Formula & Case & Method & Remark & Reaction energy of the ligand's uptake [eV] \\
\hline
F-terminated β-Ga2O3(010) (11.6 F/nm²) & reaction Ga(acac)* + F* + Hacac(g) → Ga(acac)2* + HF(g) at a top Ga atom (originally bonded to 3 F and 2 O), in-plane supercell area: 1.37 nm2 & ωB97M-V//r2SCAN+rVV10 & not checked against measurements; a state may be metastable; the surface is metastable, as it has a lower form & -0.36 \\
amorphous AlF3 & reaction Al(HCOO)* + F* + HCOOH(g) → Al(HCOO)2* + HF(g) at a top Al atom (originally bonded to 5 F), 1.39 nm² cell & ωB97M-V//r2SCAN+rVV10 & not checked against measurements; a state may be metastable; one site of one small amorphous model & 0.31 \\
(100) surface of β-ZrF4 with one ZrF4 unit added & reaction Zr* + F* + CH4(g) → Zr(CH3)* + HF(g) at the added Zr atom (originally bonded to 6 F), in-plane supercell area: 1.54 nm2 & ωB97M-V//r2SCAN+rVV10 & not checked against measurements & 2.38 \\
bare alpha-Al2O3(0001) & reaction Al(CF3COO)* + CF3COOH(g) → Al(CF3COO)2* + H* (on O) at a top Al atom (originally bonded to 3 O), in-plane supercell area: 1.37 nm2 & RPBE//r2SCAN+rVV10 & not checked against measurements; a state may be metastable & -2.57 \\
fluorinated monoclinic ZrO2(-111), with 18.0 F per nm² & reaction Zr(C2H5)3* + F* + C2H6(g) → Zr(C2H5)4* + HF(g) at a top Zr atom (originally bonded to already come out onto the surface, 6.4 Å from its site, and has 6 F), in a rebuilt form of the surface, 1.33 nm² cell & ωB97M-V//r2SCAN+rVV10 & not checked against measurements; includes a rearrangement of the surface; the surface has many rebuilt forms, and lower ones may exist; the surface is metastable, as it has a lower form & 2.87 \\
clean anatase TiO2 (101) slab & reaction Ti(HCOO)2* + HCOOH(g) → Ti(HCOO)3* + H* (on O) at a top Ti atom (originally bonded to 5 O), in-plane supercell area: 1.55 nm2 & ωB97M-V//r2SCAN+rVV10 & not checked against measurements; a state may be metastable & -0.81 \\
HfF4(100) & reaction Hf* + F* + HCl(g) → HfCl* + HF(g) at a top Hf atom (originally bonded to 6 F), in-plane supercell area: 1.52 nm2 & HSE06-D3(BJ)//r2SCAN+rVV10 & not checked against measurements & 0.15 \\
chlorinated monoclinic HfO2(-111) surface at a Cl coverage of 9.2 nm⁻² & reaction Hf* + CH3CN(g) → Hf(CH3CN)* at a top Hf atom (originally bonded to 4 O and 3 Cl), in-plane supercell area: 1.31 nm2 & r2SCAN+rVV10 & not checked against measurements; includes the strain of a crowded layer; may include a rearrangement of the surface & -1.33 \\
(100) surface of β-ZrF4 with one ZrF4 unit added & reaction Zr(hfac)2* + F* + Hhfac(g) → Zr(hfac)3* + HF(g) at the added Zr atom (originally bonded to 6 F), in-plane supercell area: 1.54 nm2 & r2SCAN+rVV10 & not checked against measurements; crowded by its periodic images & -0.29 \\
In2O3 (bixbyite), (111) surface, no adsorbates & reaction InCl3(NH3)* + NH3(g) → InCl3(NH3)2* at a top In atom (originally bonded to 5 O), in-plane supercell area: 1.78 nm2 & rev-vdW-DF2//r2SCAN+rVV10 & not checked against measurements; a state may be metastable & -1.12 \\
LaF3(0001) & reaction LaCl* + F* + SiCl4(g) → LaCl2* + SiFCl3(g) at a top La atom (originally bonded to 9 F), in-plane supercell area: 1.33 nm2 & RPBE//r2SCAN+rVV10 & not checked against measurements & -0.35 \\
YF3(010) & reaction Y(CH3)2* + F* + CH4(g) → Y(CH3)3* + HF(g) at a top Y atom (originally bonded to 8 F), 1.66 nm² cell & RPBE//r2SCAN+rVV10 & not checked against measurements & 4.20 \\